According to r2SCAN, Dy2Fe17C3 (R-3m) has a plasma frequency ω_p of 2.15 eV, a √⟨v_F²⟩ of 2.03 ×10⁵ m/s, a ρ_0 × λ of 24.4 ×10⁻¹⁶ Ω m², a minimum plasma energy ħω_p of 2.06 eV, a largest principal value of ω_p of 2.34 eV and a ρλ along the most favorable axis of 22.1 ×10⁻¹⁶ Ω m².
At the r2SCAN level, GdNiAl4Ge2 (R-3m) shows a plasma frequency ω_p of 3.24 eV, a √⟨v_F²⟩ of 6.71 ×10⁵ m/s, a ρ_0 × λ of 33.2 ×10⁻¹⁶ Ω m², a minimum plasma energy ħω_p of 1.96 eV, a largest principal value of ω_p of 3.72 eV and a ρλ along the most favorable axis of 25.2 ×10⁻¹⁶ Ω m².
According to r2SCAN, Zr3Ti3NiSb2 (P-62m) has a plasma frequency ω_p of 1.35 eV, a √⟨v_F²⟩ of 1.58 ×10⁵ m/s, a ρ_0 × λ of 50.0 ×10⁻¹⁶ Ω m², a minimum plasma energy ħω_p of 1.17 eV, a largest principal value of ω_p of 1.65 eV and a ρλ along the most favorable axis of 29.7 ×10⁻¹⁶ Ω m².
At the r2SCAN level, La2CuZn4Ge3 (P-4m2) shows a plasma frequency ω_p of 2.97 eV, a √⟨v_F²⟩ of 6.21 ×10⁵ m/s, a ρ_0 × λ of 37.7 ×10⁻¹⁶ Ω m², a minimum plasma energy ħω_p of 1.45 eV, a largest principal value of ω_p of 3.49 eV and a ρλ along the most favorable axis of 28.3 ×10⁻¹⁶ Ω m².
At the r2SCAN level, Mn5Ru6Ga (Cmmm) shows a plasma frequency ω_p of 4.17 eV, a √⟨v_F²⟩ of 4.14 ×10⁵ m/s, a ρ_0 × λ of 12.7 ×10⁻¹⁶ Ω m², a minimum plasma energy ħω_p of 4.02 eV, a largest principal value of ω_p of 4.27 eV and a ρλ along the most favorable axis of 12.0 ×10⁻¹⁶ Ω m².
According to r2SCAN, Ba3Pt7B2 (R-3m) has a plasma frequency ω_p of 2.95 eV, a √⟨v_F²⟩ of 5.37 ×10⁵ m/s, a ρ_0 × λ of 31.5 ×10⁻¹⁶ Ω m², a minimum plasma energy ħω_p of 2.34 eV, a largest principal value of ω_p of 3.89 eV and a ρλ along the most favorable axis of 19.7 ×10⁻¹⁶ Ω m².
At the r2SCAN+rVV10 level, BaPdScSe3 (P21/m) shows a plasma frequency ω_p of 1.69 eV, a √⟨v_F²⟩ of 2.51 ×10⁵ m/s, a ρ_0 × λ of 46.3 ×10⁻¹⁶ Ω m², a minimum plasma energy ħω_p of 0.90 eV, a largest principal value of ω_p of 2.54 eV and a ρλ along the most favorable axis of 22.2 ×10⁻¹⁶ Ω m².
At the r2SCAN level, La3Cu2Au4 (C2/m) shows a plasma frequency ω_p of 4.56 eV, a √⟨v_F²⟩ of 5.42 ×10⁵ m/s, a ρ_0 × λ of 13.5 ×10⁻¹⁶ Ω m², a minimum plasma energy ħω_p of 3.86 eV, a largest principal value of ω_p of 4.92 eV and a ρλ along the most favorable axis of 11.8 ×10⁻¹⁶ Ω m².
At the r2SCAN level, LaCeNi2Ge4 (Amm2) shows a plasma frequency ω_p of 3.27 eV, a √⟨v_F²⟩ of 3.66 ×10⁵ m/s, a ρ_0 × λ of 18.5 ×10⁻¹⁶ Ω m², a minimum plasma energy ħω_p of 2.62 eV, a largest principal value of ω_p of 3.56 eV and a ρλ along the most favorable axis of 15.3 ×10⁻¹⁶ Ω m².
At the r2SCAN level, BaPdZrS3 (P2_1/m) shows a plasma frequency ω_p of 0.31 eV, a √⟨v_F²⟩ of 1.67 ×10⁵ m/s, a ρ_0 × λ of 940 ×10⁻¹⁶ Ω m², a minimum plasma energy ħω_p of 0.19 eV, a largest principal value of ω_p of 0.42 eV and a ρλ along the most favorable axis of 543 ×10⁻¹⁶ Ω m².
At the r2SCAN level, ZrGeSb (P4/nmm) shows a plasma frequency ω_p of 4.40 eV, a √⟨v_F²⟩ of 7.05 ×10⁵ m/s, a ρ_0 × λ of 18.8 ×10⁻¹⁶ Ω m², a minimum plasma energy ħω_p of 2.34 eV, a largest principal value of ω_p of 5.13 eV and a ρλ along the most favorable axis of 14.0 ×10⁻¹⁶ Ω m².
According to r2SCAN, La2Au2Ga (P4/mbm) has a plasma frequency ω_p of 3.83 eV, a √⟨v_F²⟩ of 4.64 ×10⁵ m/s, a ρ_0 × λ of 16.4 ×10⁻¹⁶ Ω m², a minimum plasma energy ħω_p of 3.41 eV, a largest principal value of ω_p of 4.54 eV and a ρλ along the most favorable axis of 12.3 ×10⁻¹⁶ Ω m².
At the r2SCAN level, GdThAu2 (Pmn2_1) shows a plasma frequency ω_p of 2.24 eV, a √⟨v_F²⟩ of 2.39 ×10⁵ m/s, a ρ_0 × λ of 26.2 ×10⁻¹⁶ Ω m², a minimum plasma energy ħω_p of 1.65 eV, a largest principal value of ω_p of 2.62 eV and a ρλ along the most favorable axis of 21.0 ×10⁻¹⁶ Ω m².
At the r2SCAN+rVV10 level, KLiIrBr6 (P-31c) shows a plasma frequency ω_p of 0.22 eV, a √⟨v_F²⟩ of 0.51 ×10⁵ m/s, a ρ_0 × λ of 551 ×10⁻¹⁶ Ω m², a minimum plasma energy ħω_p of 0.19 eV, a largest principal value of ω_p of 0.23 eV and a ρλ along the most favorable axis of 507 ×10⁻¹⁶ Ω m².
According to r2SCAN, Ca3Ni4In7 (C2/m) has a plasma frequency ω_p of 3.60 eV, a √⟨v_F²⟩ of 4.58 ×10⁵ m/s, a ρ_0 × λ of 18.7 ×10⁻¹⁶ Ω m², a minimum plasma energy ħω_p of 2.84 eV, a largest principal value of ω_p of 4.57 eV and a ρλ along the most favorable axis of 12.2 ×10⁻¹⁶ Ω m².
At the r2SCAN level, VMoNi (P4/nmm) shows a plasma frequency ω_p of 4.45 eV, a √⟨v_F²⟩ of 3.84 ×10⁵ m/s, a ρ_0 × λ of 10.4 ×10⁻¹⁶ Ω m², a minimum plasma energy ħω_p of 4.26 eV, a largest principal value of ω_p of 4.55 eV and a ρλ along the most favorable axis of 9.59 ×10⁻¹⁶ Ω m².